crystal	case	theory	remark	AR_↑ [fΩ m²]	spin-down specific resistance [fΩ m²]
Mn on the Ti sublattice at the (011) twin in C54 TiSi2	0.88 solute atoms nm⁻², cell setting with a shortest and c longest	r2SCAN + Landauer transport	this method missed its lab check on pure metals' clean boundaries; the solute hardly binds there; the solute's site lies off the boundary plane; what a magnetic solute adds depends strongly on the functional; the functionals differ on the solute's moment; may not be converged	2.77	1.77
the Σ41 (540)[001] symmetric tilt grain boundary in CsCl-type RuAl	-	LDA + Landauer transport	the same calculation in r2SCAN missed its lab check on pure metals' clean boundaries; a lower structure may exist; may depend on the cell's size; its magnetic state is unsure	1.08	1.08
Mo at the Σ5 (310)[001] symmetric tilt grain boundary in fcc Cu	substituting for Cu, 4.95 solute atoms per nm²	PBEsol + Landauer transport	the same calculation in r2SCAN missed its lab check on pure metals' clean boundaries; what a magnetic solute adds depends strongly on the functional; the functionals differ on the solute's moment; may not be converged; its magnetic state is unsure	1.79	1.79
Mn solutes at the symmetric Σ11 (113)[1-10] tilt boundary in fcc Rh	Rh-site substitution, solute areal density 2.78 nm⁻²	LDA + Landauer transport	the same calculation in r2SCAN missed its lab check on pure metals' clean boundaries; what a magnetic solute adds depends strongly on the functional; may not be converged	0.447	0.614
Mn at the Σ3 (112)[1-10] symmetric tilt grain boundary (coherent twin) in bcc Mo	Mo-site substitution, solute areal density 8.22 nm⁻²	LDA + Landauer transport	the same calculation in r2SCAN missed its lab check on pure metals' clean boundaries; the solute changed the boundary's structure; the functionals differ widely on the added resistance; what a magnetic solute adds depends strongly on the functional; may not be converged	1.47	1.48
Σ13 (31-40)[0001] symmetric tilt grain boundary in hcp Ti	-	r2SCAN + Landauer transport	this method missed its lab check; a lower structure may exist	6.14	6.16